Simulation summary

an optimally tuned hybrid (PBE-based) predicts that AlNbO5Sr (C2/c, #15) has a tuned amount of Fock exchange in the short range of 28.1 % and a ⟨r²⟩ − ⟨r⟩² of the Wannier function used for tuning of 1.08 Å².

r2SCAN gives Cs2NaCmCl6 (Fm-3m) an E_form of -2.42 eV per atom.